r²SCAN predicts that an O atom (bonded to 1 In, 1 Ga and 2 Zn; 3.82 Å from the defect) at interstitial H (charge -1; as H on metal; nearest metals In at 1.8 Å, In at 2.0 Å, In at 3.3 Å, Zn at 3.4 Å and Ga at 3.4 Å) in amorphous InGaZnO₄ with a low mass density of 5.53 g cm⁻³ (remark: not checked against measurements; a learned potential made the glass; usually not the lowest form at this charge; without the cell's charged background, about 0.2 eV higher per unit of positive charge; with the core hole its sign may differ) has an initial-state O 1s core-level shift (CLS) from the mean O binding energy in the defect-free film of 0.48 eV and an O 1s binding energy shift in the initial-state approximation, relative to the same atom without the defect of -0.15 eV.
transition-state theory on HSE06-D3(BJ)//r²SCAN+rVV10 gives bis(ethylcyclopentadienyl)ruthenium adsorbed on a full inhibitor layer of (dimethylamino)dimethyl(octyl)silane (bound by SiMe2(nOct)(NMe2) + H* → SiC10H23* + C2H7N; 0.7 per nm²) on methylated amorphous SiO2 (a model of SiOCH), with 2.8 Si-CH3 and 1.4 OH per nm² (1.45 nm² cell) (remark: not checked against measurements; one patch of a glass that a learned potential made; the slab may have a lower form; with estimated vibrations) an Arrhenius E_des for intact molecular desorption at 250 °C of 0.62 eV, a decadic logarithm of the molecular desorption rate constant in s⁻¹ at 150 °C of 10.8 and a decadic logarithm of the molecular desorption rate constant in s⁻¹ at 250 °C of 12.2.